[r²SCAN+U] tetragonal Pb2MnF6 (I4/mmm): net magnetization = 0.00 μB per atom
[DFT (r2SCAN)] monoclinic Zr3Fe (C2/m): net magnetization = 0.00 μB per atom
[r²SCAN+rVV10] CsInSe2 (I-4m2): net magnetization = 0.00 μB per atom
[r²SCAN+rVV10] tetragonal Li4Ca5C2 (I4/mmm): net magnetization = 0.00 μB per atom
[DFT (r2SCAN)] La4Mn3O12 (Im-3m): net magnetization = 0.00 μB per atom
[DFT (r2SCAN)] orthorhombic WNiIr2 (Pmma): net magnetization = 0.00 μB per atom
[DFT (PBE)] tetragonal CeSi2 (I41/amd): net magnetization = 0.00 μB per atom
[DFT (r2SCAN)] NaSnAs (P63mc): net magnetization = 0.00 μB per atom
[DFT (r2SCAN)] trigonal La9Ni2Sb8 (P31m): net magnetization = 0.04 μB per atom
[r²SCAN+U] tetragonal RbCeCu2F8 (I422) (remark: the magnetic order is undecided): net magnetization = 0.08 μB per atom
[DFT (r2SCAN)] monoclinic Sm2Ta2O7Cl2 (C2/m) (remark: 4f moments left out): net magnetization = 0.00 μB per atom
[DFT (PBE)] orthorhombic Na4SiSe2S2 (P21212): net magnetization = 0.00 μB per atom
[DFT (r2SCAN)] tetragonal Ta2VRe (P4/mmm): net magnetization = 0.00 μB per atom
[DFT (r2SCAN)] monoclinic K2CaAs2O7 (C2/c): net magnetization = 0.00 μB per atom
[DFT (r2SCAN)] Li2MgBr4 (Cmmm): net magnetization = 0.00 μB per atom
[r²SCAN+rVV10] tetragonal Cu2PdI4 (I4/m): net magnetization = 0.00 μB per atom
[DFT (PBE)] hexagonal LaNiAs (P63/mmc): net magnetization = 0.00 μB per atom
[DFT (r2SCAN)] Pr2Co2SiC (Immm) (remark: 4f moments left out): net magnetization = 0.00 μB per atom
[DFT (r2SCAN)] rhombohedral Sc2Mn3Fe (R-3m) (remark: the magnetic order is undecided): net magnetization = 0.00 μB per atom
[DFT (PBE)] double perovskite Ba2MnMoO6 (Fm-3m): net magnetization = 0.00 μB per atom
[DFT (r2SCAN)] tetragonal NaMnO2 (I-42d): net magnetization = 0.00 μB per atom
[r²SCAN+rVV10] monoclinic TiAsSe (C2/m): net magnetization = 0.00 μB per atom
[DFT (r2SCAN)] orthorhombic Mo3Se2S4 (Cmcm): net magnetization = 0.00 μB per atom
[DFT (PBE)] hexagonal Zr3V2ZnSb3 (P63/mcm): net magnetization = 0.00 μB per atom
[DFT (r2SCAN)] monoclinic NdMnReO6 (P21) (remark: 4f moments left out): net magnetization = 0.00 μB per atom
[r²SCAN+U] Be6Fe2O9 (Cm): net magnetization = 0.00 μB per atom
[r²SCAN+D4] hexagonal AsI3 (P63): net magnetization = 0.00 μB per atom
[DFT (PBE)] tetragonal Ag2NdO4 (I41/a) (remark: 4f moments left out): net magnetization = 0.10 μB per atom
[hybrid DFT (HSE06)] LiMn(O2)(PO4) (P42/m): net magnetization = 0.00 μB per atom
[r²SCAN+rVV10] TiOCl (Pmmn): net magnetization = 0.00 μB per atom
[r²SCAN+U] hexagonal RbFe2O4 (P6322): net magnetization = 0.00 μB per atom
[DFT (PBE)] Ta5C4 (P-3m1): net magnetization = 0.00 μB per atom